Simulation summary

formula & symmetry & theory & result \\
\hline
MgZn2V2O8 & C2/m & HSE & Voigt–Reuss–Hill shear modulus 56.68 GPa; E$_{VRH}$ 148.0 GPa; formation energy referenced to the R$\bar{3}$m phases of Mg$_3$V$_2$O$_8$ and Zn$_3$V$_2$O$_8$ -1.646 meV/atom; Poisson's ratio ν$_H$ in the Hill approximation 0.306; speed of sound (longitudinal, polycrystalline) 6.758 km/s; polycrystalline transverse sound velocity 3.575 km/s \\
Zn$_6$Se$_4$TeS & C222, No. 21 & r²SCAN & Voigt–Reuss–Hill shear modulus 30.67 GPa; E$_{VRH}$ 79.49 GPa; maximum zone-centre vibrational frequency of the computational cell 293.4 cm-1; formation energy referenced to the I$\bar{4}$m2 phases of Zn$_3$Se$_2$Te and Zn$_3$Se$_2$S 4.096 meV/atom; Poisson's ratio ν$_H$ in the Hill approximation 0.296; speed of sound (longitudinal, polycrystalline) 4.489 km/s \\
Zn4Si3GeO12 & R3 & MACE-MPA-0 (machine-learned potential) & Voigt–Reuss–Hill shear modulus 115.7 GPa; E$_{VRH}$ 293.5 GPa; maximum zone-centre vibrational frequency of the computational cell 768.9 cm-1; formation energy referenced to the R3c phases of ZnGeO$_3$ and ZnSiO$_3$ 5.731 meV/atom; Poisson's ratio ν$_H$ in the Hill approximation 0.268; speed of sound (longitudinal, polycrystalline) 8.068 km/s \\
Ta$_2$NbC$_3$ & Cmcm, No. 63 & MACE-MPA-0 (machine-learned potential) & Voigt–Reuss–Hill shear modulus 206.0 GPa; E$_{VRH}$ 520.9 GPa; Poisson's ratio ν$_H$ in the Hill approximation 0.264; speed of sound (longitudinal, polycrystalline) 7.304 km/s; polycrystalline transverse sound velocity 4.135 km/s; elastic Debye temperature θ$_D$ 610.5 K \\
Cd$_4$ZnSe$_3$S$_2$ & C2, No. 5 & Stillinger-Weber (force field) & Voigt–Reuss–Hill shear modulus 34.85 GPa; E$_{VRH}$ 87.73 GPa; maximum zone-centre vibrational frequency of the computational cell 416.4 cm-1; formation energy referenced to the I$\bar{4}$ phases of Cd$_4$ZnS$_5$ and Cd$_4$ZnSe$_5$ 3.125 meV/atom; Poisson's ratio ν$_H$ in the Hill approximation 0.259; speed of sound (longitudinal, polycrystalline) 4.485 km/s \\
Ca$_2$Ir$_2$GaGe & P4mm, No. 99 & MACE-MPA-0 (machine-learned potential) & Voigt–Reuss–Hill shear modulus 35.95 GPa; E$_{VRH}$ 90.97 GPa; single-crystal elastic constant C11 133.8 GPa; single-crystal elastic constant C12 44.30 GPa; single-crystal elastic constant C13 41.12 GPa; single-crystal elastic constant C33 79.62 GPa \\
Y3Rh2Sn & P4/mmm & PET-OMAD-S (machine-learned potential) & Voigt–Reuss–Hill shear modulus 29.89 GPa; E$_{VRH}$ 80.36 GPa; single-crystal elastic constant C11 123.7 GPa; single-crystal elastic constant C12 64.21 GPa; single-crystal elastic constant C13 69.27 GPa; single-crystal elastic constant C33 122.2 GPa \\
InAl2P2As & Imm2 & HSE & Voigt–Reuss–Hill shear modulus 42.40 GPa; E$_{VRH}$ 107.8 GPa; Poisson's ratio ν$_H$ in the Hill approximation 0.271; speed of sound (longitudinal, polycrystalline) 6.048 km/s; polycrystalline transverse sound velocity 3.388 km/s; elastic Debye temperature θ$_D$ 395.3 K \\
Pt7Ag5 & C2/m & MACE-MPA-0 (machine-learned potential) & Voigt–Reuss–Hill shear modulus 51.68 GPa; E$_{VRH}$ 140.8 GPa; Poisson's ratio ν$_H$ in the Hill approximation 0.362; speed of sound (longitudinal, polycrystalline) 3.840 km/s; polycrystalline transverse sound velocity 1.785 km/s; elastic Debye temperature θ$_D$ 236.3 K \\
Cd$_2$HgS$_2$Se & Imm2, No. 44 & PET-MAD-S 1.6 (machine-learned potential) & Voigt–Reuss–Hill shear modulus 13.87 GPa; E$_{VRH}$ 38.37 GPa; Poisson's ratio ν$_H$ in the Hill approximation 0.383; speed of sound (longitudinal, polycrystalline) 3.529 km/s; polycrystalline transverse sound velocity 1.536 km/s; elastic Debye temperature θ$_D$ 172.7 K \\
IrRhGa$_8$Al$_2$ & I422, No. 97 & PET-OMat-S (machine-learned potential) & Voigt–Reuss–Hill shear modulus 45.30 GPa; E$_{VRH}$ 117.1 GPa; maximum zone-centre vibrational frequency of the computational cell 416.1 cm-1; formation energy referenced to the I4/mcm phases of IrGa$_4$Al and RhGa$_4$Al 0.257 meV/atom; Poisson's ratio ν$_H$ in the Hill approximation 0.292; speed of sound (longitudinal, polycrystalline) 4.570 km/s \\
Au$_7$Ag$_5$ & C2/m, No. 12 & EAM (force field) & Voigt–Reuss–Hill shear modulus 33.31 GPa; E$_{VRH}$ 92.73 GPa; Poisson's ratio ν$_H$ in the Hill approximation 0.392; speed of sound (longitudinal, polycrystalline) 3.443 km/s; polycrystalline transverse sound velocity 1.450 km/s; elastic Debye temperature θ$_D$ 190.8 K \\
Al$_4$NP$_3$ & Cm, No. 8 & GFN1-xTB (tight binding) & Voigt–Reuss–Hill shear modulus 36.88 GPa; E$_{VRH}$ 94.61 GPa; Poisson's ratio ν$_H$ in the Hill approximation 0.283; Vickers hardness (empirical model) 5.569 GPa \\
K$_2$Mg$_2$AsSb & P4mm, No. 99 & PET-OMat-S (machine-learned potential) & Voigt–Reuss–Hill shear modulus 15.68 GPa; E$_{VRH}$ 38.49 GPa; single-crystal elastic constant C11 55.92 GPa; single-crystal elastic constant C12 7.92 GPa; single-crystal elastic constant C13 13.15 GPa; single-crystal elastic constant C33 34.55 GPa \\
ordered In$_{0.5}$Ga$_{0.5}$Sb & P3m1, No. 156 & r²SCAN & Voigt–Reuss–Hill shear modulus 26.06 GPa; E$_{VRH}$ 65.74 GPa; single-crystal elastic constant C11 81.90 GPa; single-crystal elastic constant C12 30.39 GPa; single-crystal elastic constant C13 21.34 GPa; single-crystal elastic constant C33 103.7 GPa \\
Cs$_2$Rb$_2$TeSe & Imma, No. 74 & GGA-PBEsol & Voigt–Reuss–Hill shear modulus 5.48 GPa; E$_{VRH}$ 14.45 GPa; maximum zone-centre vibrational frequency of the computational cell 94.89 cm-1; formation energy referenced to the P4/nmm phases of CsRbTe and CsRbSe 5.428 meV/atom; Poisson's ratio ν$_H$ in the Hill approximation 0.319; speed of sound (longitudinal, polycrystalline) 2.373 km/s \\
WMo2SSe5 & Cm & PET-OMAD-S+D3(BJ) (machine-learned potential) & Voigt–Reuss–Hill shear modulus 47.41 GPa; E$_{VRH}$ 117.3 GPa; Poisson's ratio ν$_H$ in the Hill approximation 0.238 \\
Ag$_8$Cu & C2/m, No. 12 & EAM (force field) & Voigt–Reuss–Hill shear modulus 30.41 GPa; E$_{VRH}$ 83.46 GPa; Poisson's ratio ν$_H$ in the Hill approximation 0.372; speed of sound (longitudinal, polycrystalline) 3.803 km/s; polycrystalline transverse sound velocity 1.715 km/s; elastic Debye temperature θ$_D$ 226.0 K \\
Ca$_3$PBr$_3$ & Pm$\bar{3}$m, No. 221 & DFT-LDA & Voigt–Reuss–Hill shear modulus 28.07 GPa; E$_{VRH}$ 69.74 GPa; single-crystal elastic constant C11 109.0 GPa; single-crystal elastic constant C12 13.13 GPa; single-crystal elastic constant C44 19.31 GPa; Poisson's ratio ν$_H$ in the Hill approximation 0.242 \\
AgAuO$_3$ & Cc, No. 9 & SevenNet-l3i5 (machine-learned potential) & Voigt–Reuss–Hill shear modulus 29.80 GPa; E$_{VRH}$ 77.61 GPa; maximum zone-centre vibrational frequency of the computational cell 547.3 cm-1; formation energy referenced to the Fdd2 phases of Ag$_2$O$_3$ and Au$_2$O$_3$ -17.32 meV/atom; Poisson's ratio ν$_H$ in the Hill approximation 0.302; speed of sound (longitudinal, polycrystalline) 3.515 km/s \\
V$_3$MoRu$_{12}$ & Imm2, No. 44 & PET-OMAD-S (machine-learned potential) & Voigt–Reuss–Hill shear modulus 127.5 GPa; E$_{VRH}$ 332.7 GPa; maximum zone-centre vibrational frequency of the computational cell 263.4 cm-1; formation energy referenced to the P63/mmc phases of VRu$_3$ and MoRu$_3$ 2.057 meV/atom; Poisson's ratio ν$_H$ in the Hill approximation 0.304; speed of sound (longitudinal, polycrystalline) 6.311 km/s \\
In$_4$PAsSb$_2$ & P3m1, No. 156 & MACE-MPA-0 (machine-learned potential) & Voigt–Reuss–Hill shear modulus 19.46 GPa; E$_{VRH}$ 51.29 GPa; single-crystal elastic constant C11 72.40 GPa; single-crystal elastic constant C12 37.78 GPa; single-crystal elastic constant C13 28.23 GPa; single-crystal elastic constant C33 89.63 GPa \\
Ti$_3$MoPt & Cmcm, No. 63 & EAM (force field) & Voigt–Reuss–Hill shear modulus 50.93 GPa; E$_{VRH}$ 138.1 GPa; Poisson's ratio ν$_H$ in the Hill approximation 0.356; speed of sound (longitudinal, polycrystalline) 5.148 km/s; polycrystalline transverse sound velocity 2.434 km/s; elastic Debye temperature θ$_D$ 318.4 K \\
ScInAl$_4$N$_6$ & Cm, No. 8 & PET-OMAD-S (machine-learned potential) & Voigt–Reuss–Hill shear modulus 79.50 GPa; E$_{VRH}$ 206.8 GPa; maximum zone-centre vibrational frequency of the computational cell 770.2 cm-1; formation energy referenced to the Cm phases of ScAl$_2$N$_3$ and InAl$_2$N$_3$ 1.016 meV/atom; Poisson's ratio ν$_H$ in the Hill approximation 0.301; speed of sound (longitudinal, polycrystalline) 8.245 km/s \\